## Ag3Ga intermetallic [P6_3/mmc]
r2SCAN results
magnetic moment: 0.00 μB per atom

## scandium tungsten carbide (ScWC2) [I4_1/amd]
r2SCAN results
magnetic moment: 0.00 μB per atom